Calculated properties

elementary step SiH4* → SiH3* + H* on tetragonal WSi2(112) (Si termination) with N(CH3)2 pre-adsorbed at 4.0 per nm², cell cross-section 1.24 nm^2 / harmonic transition-state theory on rev-vdW-DF2 (remark: this method missed its lab check on clean surfaces' barriers) / log10 of the forward rate constant in s⁻¹ (200 °C) 3.4 / log10 of the forward rate constant in s⁻¹ (300 °C) 4.6 / log10 of the forward rate constant in s⁻¹ (400 °C) 5.5 / log10 of the backward rate constant in s⁻¹ (300 °C, per site at unit coverages) 1.0 / log10 of the reaction probability per collision from the gas (300 °C, if the layer doesn't block it) -7.3
AlN, defect pair of Sc incorporated on the Al sublattice and the N self-interstitial, charge +1, spin 1, about Cs symmetry, nucleus: Sc with 6 N at 2.02 to 2.55 Å, part of the defect, 2.14 Å from the atom with the most spin / PBEsol on HSE06 geometries (remark: transition-metal guests' couplings missed their lab check) / isotropic ⁴⁵Sc hyperfine coupling a 3.22 MHz / axial ⁴⁵Sc hyperfine coupling b (A∥ = a + 2b) 2.58 MHz
gas-phase reaction Y(NMe2)3 → YH(NMe2)2 + MeN=CH2 / PBE0-D3(BJ) (remark: not checked against measurements; the saddle lies below the separated products) / activation entropy at 298 K and 1 bar (one step) 8 J/(mol K)
O vacancy close to the Al0.25Ga0.75N(0001)/Al2O3 interface, 4.7 Å into the amorphous Al2O3 from interface 2, the N face, (000-1), of Al0.25Ga0.75N against Al2O3, total charge +1, reaction: H in the O vacancy → the vacancy + H on a nearby anion / HSE06 hybrid DFT (remark: one path at one site in one model; not checked against measurements) / forward barrier 3.12 eV / reverse barrier 0.35 eV / reaction energy (final less initial state) 2.77 eV
glassy In2O3, O atom (neighbours In at 2.03 Å (which has 5 O), In at 2.06 Å (6 O), In at 2.12 Å (6 O)), quenched structure 6, no defects, broadening of 1 eV, energy axis shifted so the ZnO peak matches experiment / r2SCAN with a full core hole (remark: not checked against measurements; a learned potential made the glass) / peak cross-section of the O K-edge absorption (1st of 5 peaks) 0.72 Mb / peak cross-section of the O K-edge absorption (2nd of 5 peaks) 0.76 Mb / peak cross-section of the O K-edge absorption (3rd of 5 peaks) 0.61 Mb / peak cross-section of the O K-edge absorption (4th of 5 peaks) 0.65 Mb / peak cross-section of the O K-edge absorption (5th of 5 peaks) 0.58 Mb
reaction Rh(C2H4)2(Cp)* → Rh(cyclo[CCHCHCHCH])(C2H4)2* + H* on Rh(211) / optB88-vdW//rev-vdW-DF2 (remark: the same calculation in rev-vdW-DF2 missed its lab check; an adsorbate's ring lies on the surface, and has nearly left its metal; the barrier may be far too high, as the path may not begin at the reactant's lowest pose; only an estimate, as no saddle converged) / activation barrier from the adsorbed reactant 0.55 eV
restructured a-InGaZnO4 with OH groups after adsorption of 6.9 HCl molecules per nm², removal of one surface atom as InCl3(g), 1.16 nm^2 surface supercell / rev-vdW-DF2//r2SCAN+rVV10 (remark: not checked against measurements; a rebuilt layer, which a real surface needn't reach; an upper bound; one patch of a glass that a learned potential made) / removal energy (at the easiest site found, with any ligands taken from the surface) 3.13 eV
Si, defect pair of S on a lattice site and a Cl interstitial, most stable geometry for each charge state / DD-r2SCAN / relaxation volume (charge +1, Fermi level at the valence band top) 18.2 Å³ / relaxation volume (charge +1, Fermi level at the conduction band bottom) 15.4 Å³ / slope of the formation energy with tensile biaxial strain in the (001) plane (charge +1, Fermi level at the valence band top, minimum over orientations) -142 meV/% / slope of the formation energy with tensile biaxial strain in the (001) plane (charge +1, Fermi level at the valence band top, maximum over orientations) -142 meV/% / slope of the formation energy with tensile strain under uniaxial stress along [110] (charge +1, Fermi level at the valence band top, minimum over orientations) -182 meV/% / slope of the formation energy with tensile strain under uniaxial stress along [110] (charge +1, Fermi level at the valence band top, maximum over orientations) 49 meV/%
otherwise H-covered diamond(110), reaction BH3(g) → BH2* + H* (dissociative adsorption) at two bonded surface atoms (bare C and bare C), 1.07 nm² cell / RPBE//r2SCAN+rVV10 (remark: not checked against measurements) / adsorption energy before reaction (negative if bound) -0.99 eV / reaction energy (from the separated reactants to the product) -2.36 eV
clean monoclinic HfO2(-111), reaction WF6 → WF5* + F* (dissociative adsorption), periodic surface cell, 1.31 nm² / ωB97M-V//r2SCAN+rVV10 (remark: r2SCAN+rVV10 missed its lab check on barriers) / activation barrier (from the adsorbed state) 0.28 eV / transition-state energy (relative to the separated reactants) -2.50 eV / reverse barrier 0.31 eV
α-cristobalite SiO2(101) with 4.9 single silanols per nm², band of the Si-O stretch of OH bonded to Si (mixed with the bend of OH bonded to Si; motion of the slab's own bonds; the higher in wavenumber of 2 such; one mode per cell) at the reacting site before the step O-SiMe3* + SiH2(NEt2)2 → O-SiH2(NEt2)* + SiMe3(NEt2) (earlier: SiMe3(NMe2) binds at O-H and loses NMe2 as HNMe2), 1.6 nm² cell / rev-vdW-DF2 / mean length of the stretching bonds 1.645 Å
gas-phase reaction SnCl2 + CH3SH → Sn(CH3S)Cl + HCl / PW6B95-D3(BJ)//ωB97X-D3(BJ) (remark: the same calculation in ωB97M-V missed its lab check on activation energies; the saddle lies below the separated products) / activation enthalpy at 298 K (from separated reactants, singlet path) 8.6 kJ/mol
reaction MoH2Cp2* → MoH2(Cp)* + (Cp)* on Mo(110) precovered with 1.1 (Cp) per nm², cell cross-section 1.75 nm^2 / harmonic transition-state theory on rev-vdW-DF2 (remark: this method missed its lab check on clean surfaces' barriers; an adsorbate's ring lies on the surface, and has nearly left its metal; it may split as it lands; may be too fast, as any rise to the separated fragments isn't counted) / log10 of the forward rate constant in s⁻¹ (200 °C) 10.8 / log10 of the forward rate constant in s⁻¹ (300 °C) 11.2 / log10 of the forward rate constant in s⁻¹ (400 °C) 11.5
substitutional B on the C site with added H near the SiO2/4H-SiC{0001} interface, 3.8 Å deep in 4H-SiC, interface 1, Si-face (0001) 4H-SiC/SiO2 / HISS (remark: one site in one model; a metastable level in HSE06; the passivant doesn't stay bonded at the defect; the same calculation in HSE06 missed its lab check) / transition level above valence band of 4H-SiC (-1/-2) 2.60 eV
MgO (Fm-3m), Al on Mg's site next to a vacancy of Mg, charge -1, atom: O with 5 Mg at 1.98 to 2.05 Å, 2.2 Å from the defect / r2SCAN ΔSCF (remark: such values missed their lab check) / core-level O 1s binding-energy shift (relative to the perfect crystal) -1.14 eV / initial-state part of the O 1s shift (relative to the perfect crystal) -1.23 eV / final-state (screening) part of the O 1s shift (relative to the perfect crystal) 0.09 eV
BH3* → BH2* + H* step on the (0001) facet of Ru precovered with 1.3 hfac per nm², 1.59 nm² cell, hfac: hexafluoroacetylacetonate / r2SCAN+rVV10//rev-vdW-DF2 (remark: the same calculation in rev-vdW-DF2 missed its lab check on clean surfaces' barriers; any barrier to entering the layer is left out) / energy of the transition state relative to the gas-phase reactant -3.11 eV
amorphous indium gallium oxide with an atomic In:Ga ratio of 1:2, O atom (bonded to 1 In and 2 Ga; 3.05 Å from the defect) at an O vacancy holding two H (charge 0; as two H on metals; the missing O was bonded to 2 Ga; nearest metals Ga at 1.7 Å, Ga at 1.9 Å, Ga at 2.6 Å, In at 3.4 Å and In at 3.5 Å) / r2SCAN meta-GGA (remark: such values missed their lab check; a learned potential made the glass; includes a lasting rearrangement of the glass) / quadrupole coupling C_Q of ¹⁷O 5.02 MHz / field-gradient asymmetry η 0.65
monoclinic ZrO2, defect pair of Y incorporated on the Zr sublattice and a H interstitial, charge -1, spin 1/2, about C1 symmetry, nucleus: Zr with 7 O at 2.05 to 2.29 Å, 5.7 Å from the atom with the most spin / r2SCAN on HSE06 geometries (remark: hardly checked against measurements for such a metal; this charge is never the stable one; much of the isotropic part may be the PAW potential's error; the isotropic part is numerically unsure by about 3 MHz; the orbital term is left out, and may be large; the isotropic part lacks core polarization; in a test radical the isotropic part was over 25% off the all-electron value) / isotropic ⁹¹Zr hyperfine coupling a -5.04 MHz
the aqueous equilibrium [TiO(H3PO4)(H2O)4]²⁺ + H3PO4 ⇌ [Ti(H2PO4)(H3PO4)(OH)(H2O)3]²⁺ + H2O, ligand, in any protonation state: phosphate / PBE0-D3(BJ)/SMD//B3LYP-D4 with no outer waters (remark: not checked against measurements, and ωB97M-V/SMD's mean absolute error on binding constants is 9.3 log units) / log10 of the equilibrium constant at 25 °C 5.5
Cl-covered GaN(0001) having three Cl atoms for each four uppermost Ga, reaction Ga(Me2amd)* + Cl* + H(Me2amd)(g) → Ga(Me2amd)2* + HCl(g) (Me2amd = N,N'-dimethylacetamidinate) at a top Ga atom (originally bonded to 3 N and 2 Cl), 1.05 nm^2 surface supercell / ωB97M-V//r2SCAN+rVV10 (remark: not checked against measurements; a state may be metastable; the polar slab has an unscreened field) / reaction energy of the ligand's uptake 3.07 eV
a free-standing (111) film of 5 cation layers cut from polar orthorhombic (Pca21) Hf0.5Zr0.5O2, polar axis c, Hf and Zr in alternate planes, with 4 × (O replaced by 2 F) on each face per 45 Å² cell / PBEsol on r2SCAN+rVV10 geometries (remark: not checked against measurements; includes the effect of the field from its faces' net charge) / excess energy per surface area (mean of both faces, relative to the crystal and free HF and H2O at 0 K) -0.932 J/m² / energy relative to the bulk monoclinic (P21/c) phase and free HF and H2O at 0 K -208.9 meV per cation
perovskite SrTiO3 with 2 Pb for Sr in 8 formula units, one quasi-random cell, stress-free, space group Pm, pseudocubic axes a ≤ b ≤ c, single domain at 0 K and fixed strain / DFT-LDA (remark: the same calculation in r2SCAN+rVV10 missed its lab check; a very soft mode makes the permittivity uncertain along one axis; the cell is polar, so this may be a frozen ferroelectric's response; omits the quantum motion that keeps real SrTiO3 non-polar) / mean static permittivity 408 / static permittivity along a 840 / static permittivity along b 240 / static permittivity along c 147
H interstitial near Si3N4 on both polar faces of GaN, interface 2: Si3N4 on the (000-1) N-terminated face of GaN, site 2.5 Å into the GaN, bonded to 1 N at q = +1, to 2 Ga at q = -1 / HSE06 hybrid DFT (remark: one site in one model; the H stays a proton, with its electrons on the stack's own atoms; this method missed its lab check) / effective correlation energy U (charge 0) -0.57 eV
initially bare α-Al2O3(0001), then modified (O replaced by 2 Cl: 2.9 per nm²), recoil ejection of AlCl from the surface, kick along the outward normal to the group fragment of 1 Al and 1 Cl as a whole with ligands that it shared with its neighbours, which has 3 Al-O and 1 Cl-Al bonds to the surface and whose Al lies 2.31 Å below the highest atom, 1.37 nm² cell at 0 K / r2SCAN meta-GGA (remark: not checked against measurements) / frozen-atom removal energy (to take neutral fragment of 1 Al and 1 Cl far away with every atom frozen) 11.98 eV